Calculated properties

DFT-r2SCAN run on NbRhCoGa (1 1 0) surface [F-43m], 10.7 Å film finished: magnetization M = 0.31 Bohr magnetons per atom
MS-B86bl run on Ru₄Co, slab model of the (0001) surface, about 11 Å thick ({111} on the underlying cubic axes) (remark: doubtful) finished: magnetization M = 0.35 Bohr magnetons per atom
DFT-HSE06 run on ScMnFeCoC [Pmmm] finished: magnetization M = 1.26 Bohr magnetons per atom
DFT-r2SCAN run on SrCoAsO₆ (11-20) surface [P312], 9.7 Å film finished: magnetization M = 0.22 Bohr magnetons per atom
DFT-HSE06 run on Fe2Co2PtNi [P-3m1], (10-10) surface, 3.5 Å film finished: magnetization M = 1.99 Bohr magnetons per atom
TASK run on CrIr (1 1 0) surface [P4/mmm], 9.3 Å film (remark: doubtful: the cells may be in different spin or electronic states, so their differences needn't come from the stated change) finished: magnetization M = 1.63 Bohr magnetons per atom
DFT-HSE06 run on RuRh₂Co [P4/mmm] finished: magnetization M = 0.67 Bohr magnetons per atom
HSE12s run on CoPd3 [P4/mmm], (110) surface, 3.8 Å film finished: magnetization M = 0.87 Bohr magnetons per atom